Computed values

Within DFT-r2SCAN, the neutral Al vacancy (V_Al) (site 3 of 3) in In₃GaAl₃As₇ [Imm2] (relative to the pure elements, supercell of 28 atoms) (remark: doubtful: it includes the strain energy of another functional's geometry) is found to have an energy of formation of 4.30 eV. A neutral Ti self-interstitial (Tiᵢ) in Ti₄CuSi₄ [C2/m] (relative to the pure elements, supercell of 27 atoms) was studied in mBEEF (remark: doubtful: it includes the strain energy of another functional's geometry), where its energy of formation equals 2.83 eV. Within BLYP, a neutral Ni self-interstitial (Niᵢ) in Zr₃Ti₄NiSi₈ [Pm] (relative to the pure elements, supercell of 32 atoms) (remark: doubtful: it includes the strain energy of another functional's geometry) is found to have an energy of formation of 0.16 eV. The neutral O vacancy (V_O) (site 2 of 3) in lead metastannate [C2/c] (relative to the pure elements, supercell of 40 atoms) was studied in r²SCAN+rVV10, where its energy of formation equals 3.94 eV. Within r²SCAN+D3(BJ), the neutral Cd vacancy (V_Cd) (site 2 of 5) in Cd₅ZnS₆ [Pm] (relative to the pure elements, supercell of 24 atoms) (remark: doubtful: it includes the strain energy of another functional's geometry) is found to have an energy of formation of 4.58 eV. Within MACE-MPA-0 (machine-learned potential), the neutral Te vacancy (V_Te) in Cu₂MoTe₄ [I4̄] (relative to the pure elements, supercell of 35 atoms) (remark: doubtful: it includes the strain energy of another functional's geometry) is found to have an energy of formation of 2.22 eV. Within DFT-HSE06, the neutral Sb vacancy (V_Sb) in Ca₂Au₂AsSb [P3m1] (relative to the pure elements, supercell of 24 atoms) (remark: doubtful: it includes the strain energy of another functional's geometry) is found to have an energy of formation of 1.20 eV. The neutral Ga vacancy (V_Ga) in AgGaSe₂O₈ [C2/m] (relative to the pure elements, supercell of 48 atoms) was studied in DFT-r2SCAN, where its energy of formation equals 8.00 eV. The neutral Ti vacancy (V_Ti) (site 2 of 2) in HfTi₂O₆ [Cm] (relative to the pure elements, supercell of 36 atoms) was studied in DFT-r2SCAN, where its energy of formation equals 16.05 eV. Within DFT-HSE06, a neutral Sn self-interstitial (Snᵢ) in Pd₃NiSn₆ [P2₁/c] (relative to the pure elements, supercell of 40 atoms) (remark: doubtful: it includes the strain energy of another functional's geometry) is found to have an energy of formation of 0.73 eV. Within DFT-r2SCAN, the neutral Sr vacancy (V_Sr) in Sr₂Au₄ZnSi₃ [P4̄m2] (relative to the pure elements, supercell of 30 atoms) is found to have an energy of formation of 3.56 eV. Within r²SCAN+D3(BJ)-ATM, the neutral Cu vacancy (V_Cu) (4-fold site) in La₃Cu₄P₄ [Immm] (relative to the pure elements, supercell of 33 atoms) (remark: doubtful: it includes the strain energy of another functional's geometry) is found to have an energy of formation of 0.07 eV. Within DFT-r2SCAN, a neutral O self-interstitial (Oᵢ) in Y₂CN₂O₂ [P6₃/mmc] (relative to the pure elements, supercell of 42 atoms) is found to have an energy of formation of 0.75 eV. Within MS-PBEl, neutral Sn on the Cd site (Sn_Cd) in Pb₂CdSnS₄ [Pmm2] (relative to the pure elements, supercell of 32 atoms) (remark: doubtful: it includes the strain energy of another functional's geometry) is found to have an energy of formation of 0.32 eV. A neutral Ag self-interstitial (Agᵢ) in Ag₅Cu [P4/mmm] (24-site supercell, μ_Cu at the Cu-rich limit) was studied in r²SCAN+SOC (remark: doubtful: it includes the strain energy of another functional's geometry), where its energy of formation equals 1.93 eV. Within DFT (LDA), a neutral Sb-on-In antisite in Ni6In2SnSb [P-6m2] (30-atom cell, from the pure elements) (remark: doubtful: it includes the strain energy of another functional's geometry) is found to have an energy of formation of -0.42 eV.